Simulation summary

Calculations on an O vacancy with added N near the Al₂SiO₅/GaN(0001) interface (0.8 Å into the amorphous Al2SiO5 from interface 1, the Ga face, (0001), of GaN against Al2SiO5) with HSE06 (remark: one site in one model; not checked against measurements) yield an E_bind of N (isolated-atom reference, positive = stable against loss of the atom), same charge +1 with and without the atom of 3.11 eV, an E_bind of N (isolated-atom reference, positive = stable against loss of the atom), same charge 0 with and without the atom of 5.06 eV and an E_b vs. free N atom (E_F = E_c of GaN, > 0 if bound) of 6.12 eV.

With HISS, we obtain for oxygen vacancy with incorporated nitrogen near the interface between amorphous Al₂O₃ and the amorphous InGa₃Zn₂O₈ beneath it (0.7 Å into the amorphous Al2O3 from interface 1) (remark: one site in one model; a lower state of another sort isn't counted; a lower structure may be missing; the passivant doesn't stay bonded at the defect; includes a wider rearrangement of the stack; an unsure charge correction; not checked against measurements) an E_bind of N (isolated-atom reference, positive = stable against loss of the atom), E_F at the amorphous InGa₃Zn₂O₈ VBM of 7.30 eV.